{"compound": "bare W(110) surface", "system": "(diisopropylamino)silane adsorbed on a full inhibitor layer of (dimethylamino)trimethylsilane (bound by SiMe3(NMe2) → SiC5H14N* + ½ H2; 2.0 per nm²), surface cell area 1.48 nm²", "method": "optB88-vdW//r2SCAN+rVV10", "remark": "not checked against measurements; the inhibitors move aside, over an unknown barrier", "molecular ΔE_ads (negative for binding) [eV]": -1.03}
{"compound": "gaseous ZnMe(dmp)", "system": "name: (3-dimethylaminopropyl)(methyl)zinc", "method": "ωB97X-D3(BJ)", "ZPVE [eV]": 5.550}
{"compound": "silicon-I", "system": "complex formed by Ni at an interstitial site and an Al substitutional, charge 0, spin 1/2, about Cs symmetry, nucleus: Si with 1 Ni at 2.32 Å and 4 Si at 2.35 to 2.45 Å, 2.32 Å from the atom with the most spin", "method": "DD-PBE0 on HSE06 geometries", "remark": "the isotropic part lacks core polarization", "isotropic hyperfine constant a(²⁹Si) [MHz]": -6.67, "silicon-29 dipolar hyperfine coupling constant (A∥ − A_iso)/2 [MHz]": -8.82}
{"compound": "(001)-oriented polar orthorhombic Hf0.5Zr0.5O2 (space group Pca2_1) between short-circuited (110)-oriented tungsten electrodes", "system": "single-domain ordered alloy film of 8 cation planes, atomically sharp contacts to bcc tungsten strained to match it, P with respect to cubic fluorite, 1/6 additional oxygen per outermost cation at the upper contact, polarized toward that contact", "method": "PBEsol on r2SCAN+rVV10 geometries", "remark": "not checked against measurements; includes any change in the interface's reconstruction", "ΔE vs. stoichiometric interface (ref. O2, 0 K, no correction) [eV per O added]": -4.16}
{"compound": "amorphous Si3N4 with 4.3 NH2 and 4.3 NH per nm²", "system": "reaction Ru(dmbd)(CO)3 → Ru(dmbd)(CO)2* + CO (Ru(dmbd)(CO)3 = tricarbonyl(2,3-dimethylbutadiene)ruthenium) at a full inhibitor layer of butanal (bound by butanal → C4H8O*; 0.9 per nm²), 1.16 nm² cell, gas at 10 Pa", "method": "transition-state theory on optB88-vdW//r2SCAN+rVV10", "remark": "not checked against measurements; a spectator ligand has slipped on or left its metal; from a constrained structure, not a true saddle; its edge-sharing tetrahedra may be unusually reactive; one patch of a glass that a learned potential made; the constraint may raise the top; the slab has a lower form; the true top may be higher; with estimated vibrations", "base-10 logarithm of the per-site net rate in s⁻¹ at 150 °C, assuming no competing reactions": -12.5, "base-10 logarithm of the per-site net rate in s⁻¹ at 250 °C, assuming no competing reactions": -10.1, "base-10 logarithm of the per-site net rate in s⁻¹ at 350 °C, assuming no competing reactions": -8.4}
{"compound": "an adatom of H on free-standing monolayer WS2 (2H) under 2% biaxial compression", "method": "r2SCAN+rVV10", "stable defect charge q (E_F = midgap) [e]": 0.00}
{"compound": "gas-phase dissociative electron attachment e⁻ + SnCl3(StBu) → SnCl2(StBu)⁻ + Cl", "method": "PBE0-D3(BJ)//ωB97X-D3(BJ)", "remark": "not checked against measurements", "0 K thermochemical threshold energy [eV]": 0.08}
{"compound": "amorphous SiO2 surface bearing 4.1 OH groups per nm²", "system": "reaction [C4H10O2Si]H* + HfCp(NMe2)3 → [C4H10O2Si]Hf(C5H5)(NMe2)2* + HNMe2 (HfCp(NMe2)3 = (cyclopentadienyl)tris(dimethylamido)hafnium) at a full inhibitor layer of butyltrihydroxysilane (bound by Si(nBu)(OH)3 + H* → SiC4H11O2* + H2O; 2.8 per nm²), less one molecule per cell,, surface cell area 1.45 nm²", "method": "rev-vdW-DF2//r2SCAN+rVV10", "remark": "not checked against measurements; one patch of a glass that a learned potential made; the slab has a lower form", "transition-state level, with the zero of energy at the separated reactants [eV]": -0.89, "reaction energy to the adsorbed products, relative to the separated reactants [eV]": -1.80, "net reaction energy with reactants and products at infinite separation [eV]": -1.28}
{"compound": "an isolated pair of neutral Mg and Br atoms", "system": "lowest electronic state found, head-on collision, by centre-of-mass energy", "method": "scalar-relativistic r2SCAN", "remark": "not checked against measurements", "distance of closest approach at 3000 eV [Å]": 0.312}
{"compound": "F-covered TiN(111) with all sites of the next N plane occupied by F", "system": "butanethiol adsorbed, surface cell area 0.93 nm²", "method": "r2SCAN+rVV10", "remark": "not checked against measurements", "molecular ΔE_ads (negative for binding) [eV]": -0.45}
{"compound": "amorphous gallium zinc oxide (Ga:Zn = 1:1 in atomic ratio) with interstitial hydrogen", "system": "q = -1, H–Ga = 1.54 Å, nearest O at 2.24 Å from H", "method": "r²SCAN", "remark": "a learned potential made the glass; this method's wavenumbers just missed their lab check", "ω_max of H (harmonic) [1/cm]": 2023, "Bader atomic charge of H [e]": -0.33}
{"compound": "addition RuOF4(g) + H2O(g) → Ru(OH)2F4(g)", "method": "PBE0-D3(BJ)//ωB97X-D3(BJ)", "remark": "not checked against measurements; spin-contaminated", "Δ‡H at 298 K (triplet PES, referenced to separated reactants) [kJ/mol]": 90.5}